Calculated properties

HfO2 (Pca2₁) doped with Sn at 6.25% of the cation sublattice, uniform switching with polar-spacer interchange, (001) film, ε_biax = 0%, one quasirandom Hf30Sn2O64 cell / PBEsol (remark: not checked against measurements) / energy barrier to polarisation reversal, ΔE_b 76.2 meV per formula unit / energy offset of the reversed-polarization state from the starting state, without dopant migration 0.0 meV per formula unit / spontaneous polarization P_s (half the switched charge along c) 52.8 μC/cm²
low-cristobalite SiO2(101) (single-silanol coverage: 4.9 nm⁻²), loss peak (mostly the O-H stretch of OH bonded to Si) in the infrared difference spectrum (after less before, reacting groups only, field normal to the surface, 20 cm-1 line width) of the step O-SiMe3* + AlCl3 → O-AlCl2* + SiMe3Cl (earlier: SiMe3(NMe2) binds at O-H and loses NMe2 as HNMe2), 1.6 nm² surface cell / r2SCAN+rVV10 (remark: such values missed their lab check in r2SCAN+rVV10; the product may have lower forms) / harmonic wavenumber 3782 1/cm
m-hafnium(IV) oxide, Sc substitutional on Hf next to a Ti substitutional on Hf, charge 0, spin 1/2, about C1 symmetry, nucleus: Sc with 7 O at 2.12 to 2.32 Å, part of the defect, 2.19 Å from the atom with the most spin / HSE06 (remark: transition-metal guests' couplings missed their lab check; a lower, rearranged state exists) / ⁴⁵Sc principal hyperfine coupling constant (smallest in magnitude) -11.3 MHz / eigenvalue of the hyperfine matrix A(⁴⁵Sc) with the middle absolute value -12.5 MHz / largest-magnitude principal value of the ⁴⁵Sc hyperfine tensor -13.0 MHz / core-polarization contribution to the ⁴⁵Sc isotropic hyperfine coupling constant 1.20 MHz
S-substituted N dangling bond (three Ga back-bonds) near the SiO2/polar GaN interface, distance from interface 2 1.1 Å, within GaN, (000-1) N-face in contact with SiO2 / TASK (remark: one site in one model; the defect moves or rebonds away from this site; the same calculation in HSE06 missed its lab check) / energy of the +2/0 transition level relative to the valence-band edge of GaN 0.32 eV
O vacancy in the interfacial region between an amorphous Al2O3 film and the SnO(001) substrate, 2.7 Å into the SnO from interface 1, total charge 0, reaction: the O vacancy + H2 → 2 H on its cations / r2SCAN+rVV10 + transition-state theory with a kT/h prefactor (remark: one path at one site in one model; not checked against measurements) / common logarithm of the forward rate coefficient in s⁻¹, with zero-point correction, at 125 °C 0.5 / common logarithm of the forward rate coefficient in s⁻¹, with zero-point correction, at 400 °C 5.8 / common logarithm of the zero-point-corrected back-reaction rate in s⁻¹ at 125 °C 1.7 / common logarithm of the zero-point-corrected back-reaction rate in s⁻¹ at 400 °C 6.5
a-Al2O3/a-InGa3Zn2O8 stack, Al atom (bonded to 4 O at 1.74 to 1.78 Å; 2.2 Å from the defect's centre; 0.1 Å into the amorphous InGa3Zn2O8 from the interface) at an O vacancy (charge 0; 0.2 Å into the amorphous InGa3Zn2O8 from the interface) in a stack / HSE06 ΔSCF (remark: atoms' shifts narrowly missed their lab check; one small model of the interface; the frozen core made Al's shifts 12% off in test molecules; includes this model's interface dipole) / Al 2p core-electron binding energy shift (ΔCEBE), zeroed at the interior average of the amorphous Al2O3 film without the defect -0.07 eV
bond-breaking step HCOOH* → HCOO* + hydrogen adatom on molybdenum (110) with a preadsorbed CH2CHCH2 density of 2.7 nm⁻², supercell area of 1.12 nm² / rev-vdW-DF2 (remark: not checked against measurements) / energy change of the surface reaction, each species adsorbed on its own -1.27 eV
GaSb (gallium(III) antimonide) (space group #216), substitutional Zn on the Ga site at the Ga-core 90° Shockley partial, Burgers vector 1/6⟨112⟩, line along ⟨110⟩, glide plane (111), core structure: glide set, with the double-period reconstruction, one defect per 17.3 Å of line / r2SCAN (remark: this method missed its lab check in Si; only the best place tried, as it's hardly bound or is repelled; includes the potential of a charged line, which depends on the cell) / dislocation binding energy of the defect with charge -1, positive if attractive -0.05 eV
atomic N on the Si/Ti-terminated C54-TiSi2(131) surface, a < b < c convention, 1.4 N nm⁻², ground-state site / RPBE on rescaled rev-vdW-DF2 geometries (remark: the same calculation in rev-vdW-DF2 missed its lab check on pure metals) / reaction energy ΔE of NH3(g) → N(ads) + 3/2 H2(g) (ΔE < 0 exothermic) -0.38 eV
perovskite SrTiO3 with 3 Sr replaced by Nd and 3 Ti by Al in a supercell of 8 formula units, one SQS realization, zero-stress geometry, s.g. P1 / r2SCAN+rVV10 (remark: not checked against measurements) / mean bond distance around Sr 2.687 Å / shortest nearest-neighbour bond length at Sr sites 2.506 Å / effective number of nearest neighbors around Sr 10.8 / greatest distance of any Sr atom from its ideal site 0.13 Å / mean bond distance around Nd 2.592 Å / shortest nearest-neighbour bond length at Nd sites 2.458 Å
aqueous oxidation of the Si-Si bond of SiF3-SiH2BH3⁻ (a cluster model of boron-doped silicon) by peracetic acid, multistep oxidation in 1 M etchant with 3 extra explicit solvent waters / PBE0-D3(BJ)/SMD//B3LYP-D4 (remark: this method missed its lab check) / free energy of the pre-reaction complex with respect to the isolated reactants at 25 °C 22.9 kJ mol⁻¹ / ΔG_IM relative to the sum of the isolated reactants (adduct intermediate, T = 25 °C) 49.3 kJ mol⁻¹ / ΔG(TS2) vs. separated reactants (Si–O formation, Si–Si and O–O scission, H transfer, 25 °C) 56.3 kJ mol⁻¹ / G(product complex) − G(separated reactants) at 25 °C -479.5 kJ mol⁻¹
InF3(01-12) surface, ligand transfer F* + TiCl4 → Cl* + TiFCl3, which hands Cl to a top In atom (originally bonded to 6 F; already with 2 Cl in place of as many F), 1.17 nm² supercell / r2SCAN+rVV10 (remark: this method missed its lab check on barriers; a higher saddle may lie on the way; a lower path may exist; no saddle was found; the ligand ends on another atom) / overall barrier including desorption (largest rise from any state to a later one) 1.74 eV
amorphous In2O3, O atom (bonded to 3 In at 2.13 to 2.26 Å), defect-free, quenched sample 5 / r2SCAN with semicore states (remark: such values missed their lab check; a learned potential made the glass; the sign means little, as η is near 1) / electric quadrupole coupling constant C_Q of the O-17 nucleus 2.97 MHz
alpha-aluminum(III) oxide, C substitutional on O next to a Zn substitutional on Al, charge +2, spin 1/2, about C1 symmetry, nucleus: O with 1 C at 1.42 Å and 3 Al at 1.90 to 2.16 Å, 1.42 Å from the atom with the most spin / DD-PBE0 on HSE06 geometries / ¹⁷O hyperfine coupling (A_xx + A_yy + A_zz)/3 -10.5 MHz / electron–nuclear dipolar coupling constant T for ¹⁷O (A∥ = A_iso + 2T) -13.9 MHz / ¹⁷O C_Q -7.86 MHz / ∫(ρ↑ − ρ↓) dV over the atom's Voronoi cell 0.072 electrons
zinc-blende gallium monophosphide, Ga-on-P antisite, charge +1, spin 3/2, about Td symmetry, nucleus: Ga with 4 P at 2.35 to 2.37 Å, 5.97 Å from the atom with the most spin, mean of 12 alike / HSE06 (remark: the ground state is unsure; the isotropic part lacks core polarization) / smallest-magnitude principal value of the ⁶⁹Ga hyperfine tensor 9.27 MHz / intermediate-magnitude principal value of the ⁶⁹Ga hyperfine tensor 9.50 MHz / gallium-69 hyperfine parameter along the principal axis of strongest coupling 15.4 MHz
amorphous InGaO_x (In/Ga = 3/1), O atom (bonded to 3 In; 3.54 Å from the defect) at interstitial H (charge -1; as H on metal; nearest metals In at 2.0 Å, In at 2.1 Å, In at 2.1 Å, In at 2.4 Å and In at 4.0 Å) / HSE06 on r2SCAN geometries (remark: such values missed their lab check; a learned potential made the glass; usually not the lowest form at this charge) / electric quadrupole coupling constant C_Q of the O-17 nucleus 4.63 MHz